Calculated properties

CaP2 (P21/c) | r2SCAN with spin–orbit coupling (remark: The undoped crystal's own electrons and holes change the coefficient by 10 μV/K or more up to 10¹⁸ per cm³ at 900 K, and the second set's often at heavier doping and lower temperature too. Those values hang on the gap, and on giving electrons and holes the same relaxation time. r2SCAN usually makes a gap too narrow. HSE06 gives these bands a gap of 1.52 eV) | undoped Seebeck coefficient (600 K): 77 μV/K | undoped Seebeck coefficient (900 K): 26 μV/K
Ba3MgSi2O8 (#147) | r2SCAN | volume: 14.2 Å³/atom
Cu2InBSe4 (I-4), electrons | r2SCAN with spin–orbit coupling | Seebeck coefficient at 900 K (doping 1e+18 per cm³): -376 μV/K | Seebeck coefficient at 900 K (doping 1e+19 per cm³): -203 μV/K | Seebeck coefficient at 900 K (doping 1e+20 per cm³): -104 μV/K
Y2IrO6 (#14) | r2SCAN | mean on site force constant (Y): 187 N/m | mean on site force constant (Ir): 762 N/m | mean on site force constant (O): 203 N/m
YAsTe (#62), T = 600 K | r2SCAN+rVV10 | lattice thermal conductivity: 2.8 W/(m K) | isotopically pure lattice thermal conductivity: 2.8 W/(m K) | lattice thermal conductivity in 100 nm grains: 2.2 W/(m K) | lattice thermal diffusivity: 1.7 mm²/s | isochoric heat capacity: 1.63 MJ/(m³ K) | heat capacity weighted anharmonic linewidth percent of frequency: 1.7
Sb2TeSe2 (R3m) | r2SCAN with spin–orbit coupling (remark: The undoped crystal's own electrons and holes change the coefficient by 10 μV/K or more up to 10¹⁹ per cm³ at 600 K and up to 10²⁰ at 900 K, and the second set's often at heavier doping and lower temperature too. Those values hang on the gap, and on giving electrons and holes the same relaxation time. r2SCAN usually makes a gap too narrow. HSE06 gives these bands a gap of 0.32 eV) | undoped carriers of each sign (300 K): 5.9e+16 per cm³ | undoped carriers of each sign (600 K): 2.1e+18 per cm³ | undoped carriers of each sign (900 K): 1.1e+19 per cm³
rock salt barium sulfide, T = 600 K | r2SCAN+rVV10 | frequency below which heat is carried in 100 nm grains (50%): 62 cm-1 | frequency below which heat is carried in 100 nm grains (90%): 111 cm-1
Y4Te2SeS4 (#12), free carriers (electrons) | r2SCAN with spin–orbit coupling | highest power factor over relaxation time (300 K): 34 ×10¹⁰ W/(m K² s) | highest power factor over relaxation time (600 K): 57 ×10¹⁰ W/(m K² s) | highest power factor over relaxation time (900 K): 66 ×10¹⁰ W/(m K² s)